Simulation summary

Task: estimate the PBEsol result for wurtzite Zn0.67Mg0.33O with Sr on 16.7% of the cation sites (stress-free, one quasi-random Zn24Mg16Sr8O48 cell) (remark: not checked against measurements).
Answer: lattice constant a 3.370 Å and lattice constant c 5.255 Å

Q: What does optB88-vdW//rev-vdW-DF2 give for SiH₃SiH₂SiH₂(ads) on HfSi(210) (Si-term., b < c < a) (remark: the same calculation in rev-vdW-DF2 missed its lab check; an adsorbate has partly split)?
A: The formation energy (against SiH4(g) and H2(g)) is -2.14 eV.

Q: What does HSE06 on r2SCAN geometries give for an O atom (bonded to 1 In and 2 Ga; 2.42 Å from the defect) at interstitial H (charge +1; as a hydroxyl; nearest metals Ga at 2.5 Å, In at 2.6 Å, Ga at 2.7 Å, Ga at 2.8 Å and In at 3.2 Å) in amorphous oxide of In and Ga in the atomic ratio 1:2 (remark: such values missed their lab check; a learned potential made the glass)?
A: The quadrupole coupling C_Q of ¹⁷O is 4.83 MHz.

Task: estimate the RPBE//rev-vdW-DF2 result for SiH₂Cl₂* → SiHCl₂* + H* on Co/Si-terminated CoSi(100) with 0.6 iPr-dad per nm² (1.56 nm² cell, iPr-dad: 1,4-diisopropyl-1,4-diazabutadiene) (remark: the clean surface's value is doubtful; the clean surface's cell may differ in width).
Answer: energy of the transition state less that on the clean surface, both relative to the gas -0.07 eV

Q: What does r²SCAN give for an added Au atom in VN in P6̄m2 (in a V site, the original V pushed off it)?
A: The Bader charge of Au is 0.12 e, the magnetic moment of Au is 0 μB, the relaxation volume is 26.3 Å³, the shortest Au-N distance is 2.00 Å and the shortest Au-V distance is 2.22 Å.

Task: estimate the rev-vdW-DF2 result for Rh(CH₂CHCH₂)(CO)₂* → Rh(CH₂CHCH₂)(CO)* + CO* on Rh(111) with 7.9 CO/nm² preadsorbed (slab cell with a surface area of 1.01 nm²) (remark: this method missed its lab check on clean surfaces' barriers).
Answer: activation barrier from the adsorbed reactant 0.38 eV, energy of the transition state relative to the gas-phase reactant -1.80 eV and energy of the transition state less that on the clean surface, both relative to the gas 1.21 eV

Task: estimate the optB88-vdW//rev-vdW-DF2 result for PtCl2(CO)2 adsorbed on Si-terminated PtSi(011) (axes b < a < c) precovered with 3.8 CH3 per nm² (slab cell with a surface area of 1.58 nm²) (remark: the same calculation in rev-vdW-DF2 missed its lab check on clean surfaces; the layer rearranges into a higher form than its reference, and a lower one may exist; an adsorbed state may be short-lived; it may split as it lands; a pose with a barely broken bond is lower).
Answer: change in adsorption energy from the clean surface (positive if weaker) 1.14 eV

Q: What does r2SCAN ΔSCF on r2SCAN+rVV10 geometries give for a C atom (in a molecule with no bond to the surface; bonded to 3 H and Si; one of 3 alike) of intact adsorbed SiMe3(OEt) on Si(100)(2×1) with 0.5 ML OH and 0.5 ML H paired on each dimer, with OH confined to one side of the row (adsorption density 0.85 nm⁻²) (remark: its lab check passed, but had no case like this; the surface is metastable, as it has a lower form)?
A: The core-level C 1s binding energy (from the vacuum level of the adsorbate-free surface, calibrated to one measured line) is 289.51 eV.

Q: What does r²SCAN give for O vacancy near the amorphous HfO₂/amorphous SiO₂ interface (0.6 Å into the amorphous HfO2 from interface 2, total charge +2, reaction: H in the O vacancy + H on a nearby anion → the vacancy + H2) (remark: one path at one site in one model; may include a change elsewhere in the stack; an end point may not be fully relaxed; the reactants have a lower arrangement; the products have a lower arrangement; only H's modes are counted; not checked against measurements)?
A: The zero-point correction to the forward barrier (with hydrogen) is -0.151 eV, the zero-point correction to the forward barrier (with deuterium) is -0.107 eV, the zero-point correction to the reverse barrier (with hydrogen) is -0.016 eV, the zero-point correction to the reverse barrier (with deuterium) is -0.011 eV, the zero-point correction to the reaction energy (with hydrogen) is -0.135 eV and the zero-point correction to the reaction energy (with deuterium) is -0.095 eV.

Task: estimate the r²SCAN result for P migration by the interstitial mechanism in Ru2Al3 in I4/mmm (at the highest saddle for diffusion within the (001) plane, P next to 3 Al and 2 Ru, host Al displaced off the lattice sites).
Answer: vibrational energy ħω of P in the fixed host (lower of two modes across the path) 58 meV and vibrational energy ħω of P in the fixed host (higher of two modes across the path) 69 meV

Task: estimate the r2SCAN ΔSCF on r2SCAN+rVV10 geometries result for an O atom (bonded to C and Ge, and to Cu of the surface; O-C 1.42 Å, O-Ge 2.03 Å, O-surface Cu 1.99 Å; one of 2 alike) of intact adsorbed Ge(OMe)4 on clean Cu(111) surface (adsorption density 1.14 nm⁻²) (remark: not checked against measurements; at best metastable, as a reacted form is lower).
Answer: core-level O 1s binding-energy shift (relative to O bonded to C and Ge in gaseous Ge(OMe)4, after adding the adsorbate-free surface's work function) -2.63 eV, initial-state part of the O 1s shift (relative to O bonded to C and Ge in gaseous Ge(OMe)4, after adding the adsorbate-free surface's work function) 0.31 eV and final-state (screening) part of the O 1s shift (relative to O bonded to C and Ge in gaseous Ge(OMe)4, after adding the adsorbate-free surface's work function) -2.94 eV

Task: estimate the PBEsol result for the band of the C-C stretch of CH bonded to two C and Hf (the lower in wavenumber of 2 such; one mode per cell) at the reacting site before the step O-Hf(C5H5)(NMe2)(OH)* + H2O → O-Hf(C5H5)(OH)2* + HNMe2 (earlier: HfCp(NMe2)3 binds at O-H and loses NMe2 as HNMe2, then H2O replaces the grafted group's NMe2 with OH, releasing HNMe2) on hydroxylated α-cristobalite SiO₂(101) (single silanols, 4.9 OH/nm²) (1.6 nm² per periodic cell) (remark: not checked against measurements; rough, from few k-points).
Answer: infrared intensity (per cell, summed over both in-plane directions) 0.2 km/mol

Q: What does harmonic transition-state theory on RPBE//rev-vdW-DF2 give for the reaction Ni(tmeda)Cl2* → Ni(CH3N(CH3)CH2CHN(CH3)CH3)Cl2* + H* on Al/Ni-terminated NiAl(110) precovered with 5.5 C2H5 per nm² (1.64 nm² cell, tmeda: tetramethylethylenediamine) (remark: the layer has a lower arrangement that the search missed; the layer rearranges into a higher form than its reference, and a lower one may exist; the search may have missed a lower arrangement of the layer; the barrier may be too low, as DFT didn't follow the whole path; only an estimate, as no saddle converged; may be too fast, as any rise to the separated fragments isn't counted; may be bound too weakly, as this method favours another spin)?
A: The log10 of the reaction probability per collision from the gas (300 °C, if the layer doesn't block it) is -37.7.

Q: What does r²SCAN give for an O atom (bonded to 1 In and 3 Zn at 1.95 to 2.24 Å) in amorphous oxide with a metal composition of In:Ga:Zn = 2:1:3 (quenched structure 7, no defects) (remark: such values missed their lab check; a learned potential made the glass)?
A: The quadrupole coupling C_Q of ¹⁷O is -2.00 MHz and the field-gradient asymmetry η is 0.73.

Task: estimate the r²SCAN result for a Ga atom (bonded to 4 O at 1.80 to 1.87 Å) (the lower in coupling of 2 such) in amorphous oxide of Ga and Zn in the atomic ratio 5:1 (quenched structure 3, no defects) (remark: such values missed their lab check; a learned potential made the glass).
Answer: quadrupole coupling C_Q of ⁷¹Ga -12.3 MHz and field-gradient asymmetry η 0.34

Task: estimate the one-shot HSE06 on r2SCAN+rVV10 orbitals and geometries result for a free-standing (1̄11) slab of monoclinic (P21/c) Hf₀.₅Zr₀.₅O₂ with 6 cation layers (Hf and Zr in alternate planes, bare, 1 Ba on Hf sites and 1 O vacancy per 44 Å² cell, dopants in the second cation layer) (remark: not checked against measurements).
Answer: solution energy (taking up rock-salt BaO and giving off monoclinic HfO2) 1.750 eV per Ba

Q: What does LAK on r2SCAN geometries give for a Zn atom (bonded to 4 O; 3.25 Å from the defect) at an O vacancy holding one H (charge +1; as H on metal; the missing O was bonded to 1 Ga and 2 Zn; nearest metals Ga at 1.8 Å, Zn at 1.9 Å, Zn at 2.4 Å, Zn at 3.3 Å and Zn at 3.6 Å) in amorphous oxide of Ga and Zn in the atomic ratio 1:5 (remark: such values missed their lab check; a learned potential made the glass; the sign means little, as η is near 1)?
A: The quadrupole coupling C_Q of ⁶⁷Zn is -25.9 MHz.

Task: estimate the transition-state theory on PBEsol with r2SCAN+rVV10's prefactor result for a single Fe adatom on monolayer 1T-SnS2 (remark: the same calculation in r2SCAN+rVV10 missed its lab check on barriers).
Answer: rate per path of hopping in the easiest direction (25 °C) 1.6e-05 s⁻¹, rate per path of hopping in the easiest direction (100 °C) 0.055 s⁻¹, rate per path of hopping in the easiest direction (250 °C) 600 s⁻¹ and rate per path of hopping in the easiest direction (400 °C) 100000 s⁻¹

Q: What does optB88-vdW//rev-vdW-DF2 give for CH3O adsorbed on Ir(111) precovered with 1.9 (EtCp) per nm² (1.61 nm² cell) (remark: the same calculation in rev-vdW-DF2 missed its lab check on clean surfaces; the clean surface's cell may differ in width)?
A: The change in adsorption energy from the clean surface (positive if weaker) is -0.05 eV.

Q: What does r2SCAN on HSE06 geometries give for Os at the Al position (Os_Al) in α-Al₂O₃ in R3̄c (charge 0, spin 1/2, about C3 symmetry, nucleus: O with 3 Al at 1.82 to 1.96 Å and 1 Os at 2.02 Å, 2.02 Å from the atom with the most spin, mean of 3 alike)?
A: The quadrupole coupling eQVzz/h of ¹⁷O is -3.14 MHz and the net spin on the atom (in its Voronoi cell) is 0.038 electrons.

Q: What does HSE06 give for Ba on a lattice site (Ba_C) in C in Fd3̄m (in the q = -2 charge state) (remark: from a small supercell, whose images affect the defect strongly)?
A: The on-site force constant of Ba (in any direction) is 36.3 eV/Å².

Q: What does r2SCAN+rVV10 give for the band of the bend of OH bonded to two Hf (the 3rd highest in wavenumber of 4 such; one mode per cell) at the reacting site after the step O-H* + Si(nPr)Cl3 → O-Si(nPr)Cl2* + HCl on hydroxylated monoclinic HfO₂(1̄11) with terminal and bridging OH densities of 2.3 and 2.3 nm⁻² respectively (1.3 nm² per periodic cell) (remark: such values missed their lab check in r2SCAN+rVV10; the product may have lower forms)?
A: The harmonic wavenumber is 812 cm-1 and the harmonic wavenumber with D in place of H is 592 cm-1.

Q: What does r2SCAN+rVV10//rev-vdW-DF2 give for the reaction HfBr₄(gas) + 4 SiH₄(gas) ⟶ HfSi₂(solid) + 2 SiBr₂(gas) + 8 H₂(gas) (remark: this method missed its lab check, putting depositions too far uphill)?
A: The electronic reaction energy is 3.85 eV, the reaction free energy with each gas at 1 bar (200 °C) is 0.80 eV, the reaction free energy with each gas at 1 bar (300 °C) is 0.23 eV and the reaction free energy with each gas at 1 bar (400 °C) is -0.35 eV.

Q: What does RPBE ΔSCF on r2SCAN+rVV10 geometries give for a C atom (bonded to H, 2 C and Ru; one of 5 alike) of intact adsorbed (benzene)(1,3-cyclohexadiene)ruthenium on Ru(0001) with a quarter monolayer of atomic oxygen adsorbed at hcp hollows in a (2×2) arrangement (adsorption density 0.99 nm⁻²) (remark: not checked against measurements; partly dissociated, with a bond stretched by over 18%; at best metastable, as a reacted form is lower)?
A: The core-level C 1s binding-energy shift (relative to C bonded to H, 2 C and Ru in gaseous Ru(C6H6)(chd), a weighted mean over 10 such atoms, after adding the adsorbate-free surface's work function) is -0.21 eV.